DFT results

According to optB88-vdW//rev-vdW-DF2, Hf(CH3O)(MeCp)2(CH3)(NH3) adsorbed on Hf/N-terminated HfN(100) (remark: the same calculation in rev-vdW-DF2 missed its lab check) has a formation energy (against Hf(s), CH4(g), H2O(g), NH3(g) and H2(g)) of 7.56 eV.

According to HSE, zinc on the hafnium site near the interface of a-HfO2 on a-In3GaZn2O8 (interface 2, 0.9 Å into amorphous HfO2, O coordination 8, Fermi energy at the top of the a-In3GaZn2O8 valence band, referenced to hcp Zn and hcp Hf) (remark: one site in one model; a hybrid's energy for a metal is a doubtful reference; not checked against measurements) has a formation energy (charge -1) of 11.05 eV and a formation energy (charge -2) of 12.39 eV.

At the HISS level, an O vacancy near the interface of SiO2 with the polar basal-plane faces of 4H-SiC, model 3 (3.8 Å into the amorphous SiO2 from interface 1, the Si face, (0001), of 4H-SiC against SiO2, at a site bonded to 2 Si, Fermi level at the VBM of 4H-SiC, against O2 molecules) (remark: one site in one model; includes a wider rearrangement of the stack; its rebonding leaves an atom further out short of a bond; not converged with the cell's size; not checked against measurements) shows a formation energy (charge +2) of 3.03 eV.

According to DD-PBE0, amorphous indium gallium zinc oxide (In:Ga:Zn = 2:1:3 in atomic ratio) with interstitial oxygen (at a site where it rests at charge 0 as a peroxide ion, with O bonded to Zn at 1.95 Å, Zn at 2.13 Å, In at 2.24 Å, and O bonded to Zn at 2.02 Å, Ga at 2.16 Å, Zn at 2.47 Å, Fermi level at the conduction band minimum, against ½O2) (remark: a learned potential made the glass; not checked against measurements, and a related check on crystals missed; one site in one model) has a formation energy (charge -2) of -1.51 eV.

At the optB88-vdW//rev-vdW-DF2 level, the SiCl adsorbate on the silicon-terminated (110) face of Mo3Si already covered by 14.8 additional silicon atoms per square nanometer (surface cell area 1.35 nm²) (remark: the same calculation in rev-vdW-DF2 missed its lab check on clean surfaces; the layer has a lower arrangement that the search missed) shows a formation energy (against SiH4(g), HCl(g) and H2(g)) of -0.82 eV.

According to RPBE//rev-vdW-DF2, CH3CCHCCH2 adspecies on the Al termination of NiAl(100) (remark: the same calculation in rev-vdW-DF2 missed its lab check) has a formation energy (against CH4(g) and H2(g)) of 5.24 eV.

At the HSE level, the chlorine-on-oxygen substitutional defect in amorphous indium-gallium-zinc oxide (In:Ga:Zn molar ratio of 3:2:1) (O site with bonds to Ga (1.86, 1.95 Å) and In (2.15 Å) before defect formation, ε_F at the CBM, μ = ½E(Cl2) and ½E(O2)) (remark: a learned potential made the glass; not checked against measurements; one site in one model; includes a lasting rearrangement of the glass) shows a formation energy (charge +1) of 0.99 eV.

At the HSE level, nitrogen on the oxygen site near the interface of a-Al2O3 on a-InGa3Zn2O8 (2.5 Å into the amorphous InGa3Zn2O8 from interface 1, at a site bonded to 2 Ga + 2 Zn, Fermi level at the VBM of amorphous InGa3Zn2O8, against N2 molecules and O2 molecules) (remark: one site in one model; includes a wider rearrangement of the stack; not checked against measurements) shows a formation energy (charge +1) of 2.64 eV.

According to rev-vdW-DF2, N adatom on Pt(111) (remark: this method missed its lab check) has a formation energy (against NH3(g) and H2(g)) of 1.00 eV.

At the rev-vdW-DF2 level, NH2 adsorbed on Si-terminated TaSi2(10-12) precovered with 7.9 N per nm² (surface cell area 1.53 nm²) (remark: this method missed its lab check on clean surfaces; the surface itself rearranges; the search may have missed a lower arrangement of the layer; may include a further rebuilding of the surface) shows a formation energy (against NH3(g) and H2(g)) of -1.33 eV and a change in adsorption energy from the clean surface (positive if weaker) of -0.10 eV.

At the RPBE//rev-vdW-DF2 level, CH2CHCCH2 on O/Rh(211) at an O precoverage of 5.6 atoms/nm² (surface cell area 1.07 nm²) (remark: the same calculation in rev-vdW-DF2 missed its lab check on clean surfaces; the layer rearranges into a higher form than its reference, and a lower one may exist; the search may have missed a lower arrangement of the layer) shows a formation energy (against CH4(g) and H2(g)) of 5.30 eV and a change in adsorption energy from the clean surface (positive if weaker) of 0.64 eV.

At the RPBE//rev-vdW-DF2 level, CH2CHCH2 on Al/Ir-terminated IrAl(110) at an initial Al adatom coverage of 3.9 × 10¹⁴ cm⁻² (surface cell area 1.02 nm²) (remark: the same calculation in rev-vdW-DF2 missed its lab check on clean surfaces) shows a formation energy (against CH4(g) and H2(g)) of 2.15 eV and a change in adsorption energy from the clean surface (positive if weaker) of -0.86 eV.

According to r2SCAN+rVV10//rev-vdW-DF2, HCO on Ru(10-15) with 5.9 preadsorbed C2H5 per nm² (surface cell area 1.35 nm²) (remark: the same calculation in rev-vdW-DF2 missed its lab check on clean surfaces; the layer rearranges into a higher form than its reference, and a lower one may exist; the layer has a lower arrangement that the search missed; the search may have missed a lower arrangement of the layer) has a formation energy (against CH4(g), H2O(g) and H2(g)) of 1.23 eV and a change in adsorption energy from the clean surface (positive if weaker) of 0.58 eV.

At the r²SCAN level, vacant O site near the boundary between non-crystalline ZrO2 and non-crystalline SiO2 (5.6 Å from interface 2 in a-SiO2, coordinated by 2 Si, E_F at the a-ZrO2 VBM, chemical potential referenced to O2 molecules) (remark: one site in one model; not checked against measurements) shows a formation energy (charge 0) of 5.00 eV.

According to rev-vdW-DF2, CH adsorbed on Al/Cu-terminated η2-CuAl(001) (axes b < c < a) (remark: this method missed its lab check) has a formation energy (against CH4(g) and H2(g)) of 1.37 eV.

According to HSE, fluorine incorporated in place of oxygen in an amorphous In-Zn-O network (In-to-Zn ratio of 1 to 5) (mean over 3 sites with 3 Zn around the defect's anion, Fermi level at the conduction band minimum, against ½F2 and ½O2) (remark: a learned potential made the glass; not checked against measurements) has a formation energy (charge +1) of -1.44 eV.

According to HSE06 (relaxed in HSE06), amorphous indium gallium zinc oxide (In:Ga:Zn = 10:1:1 in atomic ratio) with interstitial chlorine (site where the -1 charge state is a chloride anion, Cl coordinated to three In atoms at 2.64, 2.72 and 2.94 Å, E_F at the conduction band edge, with respect to 1/2 Cl2) (remark: a learned potential made the glass; not checked against measurements; one site in one model; includes a lasting rearrangement of the glass) has a formation energy (charge -1) of -0.70 eV.

According to HISS, interstitial F in amorphous In-Ga-Zn oxide (In:Ga:Zn = 4:2:3) (at a site where it rests at charge -1 as a fluoride ion, with F bonded to Zn at 2.05 Å, In at 2.19 Å, In at 2.31 Å, Fermi level at the conduction band minimum, against ½F2) (remark: a learned potential made the glass; not checked against measurements; one site in one model; includes a lasting rearrangement of the glass) has a formation energy (charge -1) of -4.56 eV.

According to RPBE//rev-vdW-DF2, the SiHI adsorbate on the Si termination of HfSi(210) (axis convention b < c < a) (remark: the same calculation in rev-vdW-DF2 missed its lab check) has a formation energy (against SiH4(g), HI(g) and H2(g)) of -1.18 eV.

At the HISS level, near-interfacial B_i defect in an a-SiO2/a-InGaZnO4 stack (0.6 Å into the amorphous SiO2 from interface 2, bonded to 3 O at charge +3, bonded to 3 O at charge +1, Fermi level at the VBM of amorphous InGaZnO4, against α-rhombohedral B) (remark: one site in one model; not converged with the cell's size; not checked against measurements) shows a formation energy (charge +2) of -5.89 eV and a formation energy (charge +1) of -3.55 eV.

At the DD-PBE0 level, interstitial O in amorphous In-Zn oxide (In:Zn = 1:3) (at a site where it rests at charge 0 as a peroxide ion, with O bonded to Zn at 1.98 Å, Zn at 2.04 Å, Zn at 2.42 Å, and O bonded to Zn at 1.98 Å, Zn at 2.04 Å, Fermi level at the conduction band minimum, against ½O2) (remark: a learned potential made the glass; not checked against measurements, and a related check on crystals missed; a single hole may be bound too weakly; one site in one model; includes a lasting rearrangement of the glass) shows a formation energy (charge -1) of 0.33 eV.

At the HSE level, an As vacancy near the interface of Al2O3 on As-terminated GaAs(001) (3.6 Å into the GaAs from interface 1, the upper As-terminated (001) face of GaAs against Al2O3, at a site bonded to 4 Ga, Fermi level at the VBM of GaAs, against grey As) (remark: one site in one model; includes a wider rearrangement of the stack; the defect moves or rebonds away from this site; not checked against measurements) shows a formation energy (charge +1) of 2.44 eV.

According to r2SCAN+rVV10//rev-vdW-DF2, OH on Cl/Ir(111) at an Cl precoverage of 7.8 atoms/nm² (surface cell area 1.03 nm²) (remark: the same calculation in rev-vdW-DF2 missed its lab check on clean surfaces; the layer rearranges into a higher form than its reference, and a lower one may exist; the search may have missed a lower arrangement of the layer) has a formation energy (against H2O(g) and H2(g)) of 0.46 eV and a change in adsorption energy from the clean surface (positive if weaker) of 0.36 eV.

According to HSE, F on O's site in amorphous InGaZnO4 (cooled at 3 K/ps) (at an O site originally bonded to Ga at 1.82 Å, Zn at 1.91 Å, In at 2.07 Å, Fermi level at the conduction band minimum, against ½F2 and ½O2) (remark: a learned potential made the glass; not checked against measurements; one site in one model) has a formation energy (charge +1) of -0.21 eV.